Computed values

crystal & space group & system & functional & remark & result & experiment \\
\hline
WMoSe4 & - & sheet & r2SCAN meta-GGA & - & VBM depth below vacuum 5.4 eV & - \\
Na4MgAu & I422 & +3% biaxial strain in the (110) plane & DFT (PBEsol) & - & V/N 29 Å3/atom & - \\
sapphire (Al2O3) & - & - & RPBE & - & calculated minimum direct band gap 5.711 eV & band gap = 9.0 eV (α (corundum), approximate value) \\
HfGeO4 & P-421m & -1.2% biaxial strain in the (001) plane & revTPSS & - & electron effective mass 0.39 m0 & - \\
Ti2VCN2 & C2/m & -1% biaxial strain in the (100) plane & GFN1-xTB (tight binding) & - & strain energy Es 2.003 meV atom⁻¹; mean in-plane stress (negative in compression) -4.319 GPa & - \\
CaZn5O6 (calcium zinc oxide) & Cm & - & MACE-MPA-0 (machine-learned potential) & - & bulk modulus 112 GPa & - \\
FeNi2Ge (iron nickel germanide) & P4/mmm & biaxially strained by +2% in the (001) plane, cell otherwise fixed & LDA (VWN) & not the ground state & magnetization M 0.6 Bohr magnetons per atom & - \\
ordered Hf0.75Ti0.25O2 & Pmmm & - & DFT-LDA & - & energy per atom referenced to the Immm atomic arrangement 13.04 meV atom⁻¹ & - \\
EuSnN2 (europium tin nitride) & P3m1 & - & r2SCAN+rVV10 & doubtful: it includes the strain energy of another functional's geometry & enthalpy of formation -0.5 eV atom⁻¹ & - \\
RbBr (rubidium bromide) & Pm-3m & (001) plane strained biaxially by +1% & GW (G0W0@PBE) & - & calculated minimum direct band gap 6.925 eV & unstrained RbBr (rocksalt, Fm-3m): band gap = 7.4 eV \\
fluorite-type NiSi2 & - & +2.4% [001] uniaxial strain, lateral dimensions fixed & DFT (PBE) & without LO-TO splitting & maximum zone-center phonon frequency (no LO-TO splitting) 305 1/cm & - \\
SrPbRu2O6 & Pmma & Pmma order with 67% unlike pairs & HSE06 hybrid DFT & - & calculated energy gap 0.0 eV & - \\